Simulation summary

compound  system  theory  remark  result
a-In–Ga–Zn–O with cation ratio In:Ga:Zn = 5:1:6  In atom (bonded to 5 O; 2.57 Å from the defect) at an O vacancy holding two H (charge +2; as one H on metal and a hydroxyl; the missing O was bonded to 3 In; nearest metals In at 2.0 Å, In at 2.3 Å, In at 2.6 Å, In at 2.9 Å and In at 3.3 Å)  DFT (r2SCAN)  not checked against measurements; a learned potential made the glass; without the cell's charged background, about 0.2 eV higher per unit of positive charge; with the core hole its sign may differ  initial-state In 1s binding-energy shift (relative to its element's mean in the defect-free film) 0.60 eV; initial-state In 1s binding-energy shift (relative to the same atom without the defect) 0.69 eV
the gas-phase dissociative ionization e⁻ + MoO2Me → Mo(O)Me⁺ + O + 2 e⁻  -  CCSD(T)//ωB97X-D3(BJ)  not checked against measurements; some of this molecule's thresholds have a large triples correction  thermochemical threshold energy at 0 K 14.16 eV
P substituting for Si at the Σ9 (221)[1-10] symmetric tilt grain boundary in fluorite CoSi2  solute on the roomiest Si site, 1.27 nm² of boundary per solute atom  DFT (r2SCAN)  not checked against measurements  segregation energy from a substitutional site in bulk CoSi2 (negative if bound) 0.13 eV
(10-10)-cut slab of B4 (wurtzite, P63mc) AlN with 6 cationic layers and vacuum on both sides  (2×1) cell, 3 H2O(ads)/31 Å² on each side  r2SCAN+rVV10  not checked against measurements  effective coordination number in cation layer 1 (counted from the surface, mean of both faces) 3.9; effective coordination number in cation layer 2 (counted from the surface, mean of both faces) 4.0; effective coordination number in cation layer 3 (counted from the surface, mean of both faces) 4.0
CHNH2 adsorbed on HfN(100) exposing both Hf and N atoms  -  rev-vdW-DF2  -  net Bader charge on the adsorbate -0.86 e; work function change on adsorption (one adsorbate per 1.03 nm²) -0.08 eV; highest harmonic wavenumber of the adsorbate 3417 cm-1
formation of neutral [Cu(C2H4NO2)(OH)(H2O)2] plus H2O and H⁺ from the [Cu(C2H4NO2)(H2O)4]⁺ cation in water  ligand, in any protonation state: glycinate  PBE0-D3(BJ)/SMD//B3LYP-D4 with no outer waters and a literature proton hydration energy  the same calculation in ωB97M-V/SMD missed its lab check; the method's mean absolute error on like measurements is 4.1 log units  pKa at 25 °C 7.8
bare WC(0001), ending in W  reaction Ru(EtCp)2 → C14H17Ru* + H* (by C-H scission; Ru(EtCp)2 = bis(ethylcyclopentadienyl)ruthenium) at a full inhibitor layer of aniline (bound by aniline → C6H6N* + ½ H2; 3.4 per nm²), surface cell area 0.88 nm²  r2SCAN+rVV10  an unconfirmed saddle; other bonds change too  Bader charge of the reacting W atom at the transition state 1.04 e; Bader charge of the reacting C atom at the transition state -0.25 e; Bader charge of the reacting H atom at the transition state -0.21 e
heavily Sb-doped 4H-SiC (P6_3mc) with 2.78% substitution on the Si sublattice (1.3×10²¹ cm⁻³)  dopants: neutral and periodic, site: quasi-cubic, neighbors: 4 C, lattice: undoped r2SCAN, site symmetry: 3m, SOC: off  TASK on r2SCAN geometries  not checked against measurements; another form is close in energy, and other methods may prefer it  shift of the valence band edge on doping (aligned at the host's cores) -0.050 eV; spectral weight kept by the valence band edge 99 %; share of the valence band edge on Sb 1.1 %; shift of the conduction band edge on doping (aligned at the host's cores) -0.132 eV; spectral weight kept by the conduction band edge 99 %; share of the conduction band edge on Sb 7.3 %